Computed values

* CoRuAsO$_6$ (P$\bar{3}$1c, no. 163): r2SCAN+U quadrupole coupling size (Ru) 38.3 MHz, highest NQR line (Ru) 11.5 MHz, field gradient Vzz (As) 1.88 ×10²¹ V/m², field gradient's asymmetry (As) 0.59, quadrupole coupling size (As) 14.1 MHz, highest NQR line (As) 7.46 MHz
* Sc3RuPt2Ga3 (P-62m): r²SCAN quadrupole coupling size (Ru) 114 MHz, highest NQR line (Ru) 34.3 MHz, field gradient Vzz (Ga) 5.01 ×10²¹ V/m², field gradient's asymmetry (Ga) 0.43, quadrupole coupling size (Ga) 20.7 MHz, highest NQR line (Ga) 10.7 MHz
* strontium gold gallium silicide Sr$_2$Au$_6$GaSi (R$\bar{3}$m, no. 166): r²SCAN quadrupole coupling size (Ga) 21.8 MHz, highest NQR line (Ga) 10.9 MHz, field gradient Vzz (Si) 2.14 ×10²¹ V/m², field gradient's asymmetry (Si) 0.00
* intermetallic VIr$_3$Al$_2$ (P4/mmm, no. 123): r²SCAN quadrupole coupling size (Al) 0.919 MHz, highest NQR line (Al) 0.276 MHz
* scandium hafnium nickel silicide Sc$_2$HfNi$_4$Si$_4$ (Immm, no. 71): r²SCAN quadrupole coupling size (Hf) 311 MHz, highest NQR line (Hf) 66.2 MHz, field gradient Vzz (Ni) -3.00 ×10²¹ V/m², field gradient's asymmetry (Ni) 0.42, quadrupole coupling size (Ni) 11.7 MHz, highest NQR line (Ni) 6.04 MHz
* C13H12ClN3O3S (P-1): r2SCAN+rVV10 quadrupole coupling size (Cl) 70.2 MHz, highest NQR line (Cl) 35.1 MHz
* Ba$_3$Ca$_3$As$_4$P$_2$ (P$\bar{6}$2m, no. 189): r2SCAN+rVV10 quadrupole coupling size (Ca) 1.25 MHz, highest NQR line (Ca) 0.261 MHz, field gradient Vzz (As) 28.2 ×10²¹ V/m², field gradient's asymmetry (As) 0.00, quadrupole coupling size (As) 212 MHz, highest NQR line (As) 106 MHz
* intermetallic Cs$_2$LiScBi$_2$ (Ibam, no. 72): r2SCAN+rVV10 quadrupole coupling size (Li) 0.073 MHz, highest NQR line (Li) 0.040 MHz, field gradient Vzz (Sc) 2.24 ×10²¹ V/m², field gradient's asymmetry (Sc) 0.93, quadrupole coupling size (Sc) 11.9 MHz, highest NQR line (Sc) 2.32 MHz
* chromium aluminum boride Cr$_2$AlB$_6$ (P6/mmm, no. 191): r²SCAN quadrupole coupling size (Al) 0.999 MHz, highest NQR line (Al) 0.300 MHz, field gradient Vzz (B) 0.76 ×10²¹ V/m², field gradient's asymmetry (B) 0.20, quadrupole coupling size (B) 0.748 MHz, highest NQR line (B) 0.376 MHz
* Ac2UAs2N2 (C2/m): r²SCAN quadrupole coupling size (As) 13.7 MHz, highest NQR line (As) 7.54 MHz, field gradient Vzz (N) -0.92 ×10²¹ V/m², field gradient's asymmetry (N) 0.48, quadrupole coupling size (N) 0.452 MHz, highest NQR line (N) 0.393 MHz
* intermetallic TaCo (Pnma, no. 62): r²SCAN quadrupole coupling size (Co) 56.4 MHz, highest NQR line (Co) 11.9 MHz
* calcium copper germanide CaCuGe$_3$ (P2/m, no. 10): r²SCAN quadrupole coupling size (Cu) 12.1 MHz, highest NQR line (Cu) 6.08 MHz
* Mn(AsF$_6$)$_2$ (I$\bar{4}$2d, no. 122): r2SCAN+U quadrupole coupling size (As) 64.6 MHz, highest NQR line (As) 32.3 MHz
* Tutton salt Cs$_2$Ni(SO$_4$)$_2$·6H$_2$O: r2SCAN+U quadrupole coupling size (Ni) 9.06 MHz, highest NQR line (Ni) 4.86 MHz, field gradient Vzz (S) -0.61 ×10²¹ V/m², field gradient's asymmetry (S) 0.92, quadrupole coupling size (S) 1.03 MHz, highest NQR line (S) 0.581 MHz
* rubidium calcium scandium chloride RbCaScCl$_6$ (P$\bar{3}$1c, no. 163): r2SCAN+rVV10 quadrupole coupling size (Ca) 0.744 MHz, highest NQR line (Ca) 0.159 MHz, field gradient Vzz (Sc) -0.27 ×10²¹ V/m², field gradient's asymmetry (Sc) 0.00, quadrupole coupling size (Sc) 1.45 MHz, highest NQR line (Sc) 0.310 MHz
* intermetallic Cs$_2$MgCdBi$_2$ (P$\bar{4}$m2, no. 115): r2SCAN+rVV10 quadrupole coupling size (Bi) 215 MHz, highest NQR line (Bi) 33.9 MHz
* C$_6$H$_8$N$_2$NiO$_4$S (Cmcm, no. 63): r2SCAN+rVV10 quadrupole coupling size (Ni) 6.36 MHz, highest NQR line (Ni) 3.35 MHz, field gradient Vzz (S) -0.63 ×10²¹ V/m², field gradient's asymmetry (S) 0.59, quadrupole coupling size (S) 1.06 MHz, highest NQR line (S) 0.561 MHz
* intermetallic BaMg$_2$Cu (Cmcm, no. 63): r²SCAN quadrupole coupling size (Mg) 5.33 MHz, highest NQR line (Mg) 1.52 MHz, field gradient Vzz (Cu) 4.47 ×10²¹ V/m², field gradient's asymmetry (Cu) 0.52, quadrupole coupling size (Cu) 23.8 MHz, highest NQR line (Cu) 12.4 MHz
* In2HfF6 (C2/m): r2SCAN+rVV10 quadrupole coupling size (Hf) 802 MHz, highest NQR line (Hf) 171 MHz
* lanthanum platinum arsenide LaPt$_3$As (I4mm, no. 107): r²SCAN quadrupole coupling size (As) 11.2 MHz, highest NQR line (As) 5.60 MHz
* cesium mercury titanium sulfide Cs$_2$HgTiS$_4$ (Fddd, no. 70): r2SCAN+rVV10 quadrupole coupling size (Ti) 12.3 MHz, highest NQR line (Ti) 2.56 MHz, field gradient Vzz (S) 9.16 ×10²¹ V/m², field gradient's asymmetry (S) 0.18, quadrupole coupling size (S) 15.4 MHz, highest NQR line (S) 7.73 MHz
* intermetallic ZrPd$_2$Ag (Pmmn, no. 59): r²SCAN quadrupole coupling size (Pd) 29.4 MHz, highest NQR line (Pd) 8.73 MHz, field gradient Vzz (Ag) 10.5 ×10²¹ V/m², field gradient's asymmetry (Ag) 0.26
* calcium copper phosphide CaCu$_4$P$_3$ (P4/mmm, no. 123): r²SCAN quadrupole coupling size (Cu) 5.66 MHz, highest NQR line (Cu) 3.26 MHz
* BaLaMnTe4 (P21/m): r2SCAN+rVV10 quadrupole coupling size (La) 20.4 MHz, highest NQR line (La) 4.28 MHz, field gradient Vzz (Mn) 4.58 ×10²¹ V/m², field gradient's asymmetry (Mn) 0.28, quadrupole coupling size (Mn) 36.6 MHz, highest NQR line (Mn) 10.8 MHz
* barium strontium germanide BaSrGe$_3$ (Cmcm, no. 63): r²SCAN quadrupole coupling size (Sr) 12.2 MHz, highest NQR line (Sr) 2.04 MHz
* K2LiAsS4 (Fddd): r2SCAN+rVV10 quadrupole coupling size (Li) 0.053 MHz, highest NQR line (Li) 0.029 MHz, field gradient Vzz (As) 0.25 ×10²¹ V/m², field gradient's asymmetry (As) 0.22, quadrupole coupling size (As) 1.88 MHz, highest NQR line (As) 0.948 MHz
* LiInSiF6 (P312): r²SCAN quadrupole coupling size (In) 66.0 MHz, highest NQR line (In) 11.0 MHz, field gradient Vzz (Si) 0.096 ×10²¹ V/m², field gradient's asymmetry (Si) 0.00, field gradient Vzz (F) 11.5 ×10²¹ V/m², field gradient's asymmetry (F) 0.19
* lanthanum cobalt germanide La$_3$Co$_4$Ge$_4$ (I$\bar{4}$3m, no. 217): r²SCAN quadrupole coupling size (Co) 15.7 MHz, highest NQR line (Co) 3.37 MHz, field gradient Vzz (Ge) -7.00 ×10²¹ V/m², field gradient's asymmetry (Ge) 0.00, quadrupole coupling size (Ge) 33.2 MHz, highest NQR line (Ge) 5.53 MHz
* Ba2CaCuCr2F14 (C2/c): r2SCAN+U quadrupole coupling size (Ca) 2.54 MHz, highest NQR line (Ca) 0.511 MHz, field gradient Vzz (Cu) -20.7 ×10²¹ V/m², field gradient's asymmetry (Cu) 0.69, quadrupole coupling size (Cu) 110 MHz, highest NQR line (Cu) 59.3 MHz
* intermetallic NbMn$_4$Ru (F$\bar{4}$3m, no. 216): r²SCAN quadrupole coupling size (Mn) 26.3 MHz, highest NQR line (Mn) 7.71 MHz, field gradient Vzz (Ru) -0.96 ×10²¹ V/m², field gradient's asymmetry (Ru) 0.00, quadrupole coupling size (Ru) 10.7 MHz, highest NQR line (Ru) 3.22 MHz
* barium magnesium phosphide Ba$_2$MgP$_2$ (Ibam, no. 72): r2SCAN+rVV10 quadrupole coupling size (Mg) 2.11 MHz, highest NQR line (Mg) 0.558 MHz, field gradient Vzz (P) 0.95 ×10²¹ V/m², field gradient's asymmetry (P) 0.99
* intermetallic Mg$_4$Pd$_4$Pt$_5$ (I4/m, no. 87): r²SCAN quadrupole coupling size (Pd) 47.8 MHz, highest NQR line (Pd) 13.9 MHz